crystal & system & theory & remark & thermochemical threshold energy at 0 K [eV] \\
\hline
gas-phase dissociative ionization e⁻ + Co(NMe2) → Co + NMe2⁺ (rearranged) + 2 e⁻ & - & ωB97M-V//ωB97X-D3(BJ) & not checked against measurements; a ground state's spin is unsure; spin-contaminated & 8.18 \\
gas-phase dissociative ionization e⁻ + Co(C2Me2)(CO)2(NO) → Co(CO)2(NO)⁺ + MeC≡CMe + 2 e⁻ & C2Me2: 2-butyne & PBE0-D3(BJ)//ωB97X-D3(BJ) & not checked against measurements & 8.51 \\
the gas-phase dissociative electron attachment e⁻ + LaCp2H → LaCp2 + H⁻ & - & B2GP-PLYP-D3(BJ)//ωB97X-D3(BJ) & not checked against measurements & 2.32 \\
gas-phase ion-pair formation e⁻ + Ti(NH2)(NMe2)2 → Ti(NH2)(NMe2)⁻ + NMe2⁺ (rearranged) + e⁻ & - & ωB97M-V//ωB97X-D3(BJ) & not checked against measurements & 8.89 \\
gas-phase dissociative electron attachment e⁻ + W(CO)4(NCMe) → W(CO)4⁻ + MeCN & NCMe: acetonitrile & r²SCAN-D4//ωB97X-D3(BJ) & not checked against measurements & -0.44 \\
Cl⁻ production by DEA to gas-phase TaCl$_5$(NH$_3$) with TaCl$_4$(NH$_3$) as the neutral fragment & - & CCSD(T)//ωB97X-D3(BJ) & not checked against measurements & 0.23 \\
gas-phase ion-pair formation e⁻ + V(NtBu)Cl3 → V(NtBu)Cl2⁺ + Cl⁻ + e⁻ & - & PBE0-D3(BJ)//ωB97X-D3(BJ) & not checked against measurements & 8.44 \\
gas-phase dissociative ionization e⁻ + AlCl(NMe2) → AlCl + NMe2⁺ (rearranged) + 2 e⁻ & - & B2GP-PLYP-D3(BJ)//ωB97X-D3(BJ) & not checked against measurements & 7.69 \\
gas-phase dissociative electron attachment e⁻ + WHEt5 → WEt5 + H⁻ & - & B2GP-PLYP-D3(BJ)//ωB97X-D3(BJ) & not checked against measurements & 1.59 \\
gas-phase dissociative ionization e⁻ + Co(CO)2(NO)(SMe2) → Co(CO)2(SMe2)⁺ + NO + 2 e⁻ & - & r²SCAN-D4//ωB97X-D3(BJ) & not checked against measurements & 9.14 \\
gas-phase ion-pair formation e⁻ + MnCp(CO)2(NH3) → MnCp(CO)(NH3)⁻ (as loosely held pieces) + CO⁺ + e⁻ & - & r²SCAN-D4//ωB97X-D3(BJ) & not checked against measurements; the double hybrid and the other functionals disagree & 15.52 \\
gas-phase dissociative electron attachment e⁻ + CoCp(NH3) → Co(NH3) + Cp⁻ & - & CCSD(T)//ωB97X-D3(BJ) & not checked against measurements; some of this molecule's thresholds have a large triples correction; a ground state's spin is unsure & 2.14 \\
gas-phase ion-pair formation e⁻ + ZrCp(OH)2 → Zr(OH)2⁺ + Cp⁻ + e⁻ & - & CCSD(T)//ωB97X-D3(BJ) & not checked against measurements & 9.06 \\
gas-phase dissociative electron attachment e⁻ + LaH(OEt)2 → LaH(OEt) + OEt⁻ & - & r²SCAN-D4//ωB97X-D3(BJ) & not checked against measurements & 3.02 \\
gas-phase dissociative electron attachment e⁻ + SeCl(OtBu) → Se(OtBu)⁻ + Cl & - & CCSD(T)//ωB97X-D3(BJ) & not checked against measurements & 0.78 \\
gas-phase dissociative electron attachment e⁻ + AsMe2(NEt2) → AsMe2⁻ + NEt2 & - & r²SCAN-D4//ωB97X-D3(BJ) & not checked against measurements & 1.52 \\
gas-phase dissociative ionization e⁻ + InMe(SMe) → InMe + SMe⁺ (rearranged) + 2 e⁻ & - & r²SCAN-D4//ωB97X-D3(BJ) & not checked against measurements & 9.68 \\
gas-phase dissociative electron attachment e⁻ + SbCl2(NEtMe) → SbCl(NEtMe)⁻ + Cl & - & PBE0-D3(BJ)//ωB97X-D3(BJ) & not checked against measurements & 2.02 \\
electron-impact ionization of gaseous MoO$_2$Cl$_2$(thf) releasing the atomic ion Cl⁺ and leaving neutral MoO$_2$Cl(thf), with 2 outgoing electrons & thf: tetrahydrofuran & PBE0-D3(BJ)//ωB97X-D3(BJ) & not checked against measurements & 16.34 \\
gas-phase ion-pair formation e⁻ + Ti(NCO)(NMe2)3 → Ti(NCO)(NMe2)2⁻ + NMe2⁺ (rearranged) + e⁻ & - & PBE0-D3(BJ)//ωB97X-D3(BJ) & not checked against measurements & 8.48 \\
gas-phase dissociative ionization e⁻ + AlF3(PMe3) → AlF3⁺ + PMe3 + 2 e⁻ & - & CCSD(T)//ωB97X-D3(BJ) & not checked against measurements & 16.04 \\
gas-phase DI of M = Nb(iPr)Cl$_4$, e⁻ + M → NbCl$_4$ + iPr⁺ + 2 e⁻ & - & B2GP-PLYP-D3(BJ)//ωB97X-D3(BJ) & not checked against measurements & 8.91 \\
gas-phase dissociative ionization e⁻ + MoO2H(iPr-amd) → Mo(O)H(iPr-amd) + O⁺ + 2 e⁻ & iPr-amd: N,N'-diisopropylacetamidinato & PBE0-D3(BJ)//ωB97X-D3(BJ) & not checked against measurements; a ground state's spin is unsure & 19.96 \\
the gas-phase dissociative electron attachment e⁻ + RuH(hfac)(CO)2 → RuH(hfac)(CO)⁻ + CO & hfac: hexafluoroacetylacetonato & PBE0-D3(BJ)//ωB97X-D3(BJ) & not checked against measurements & 0.00 \\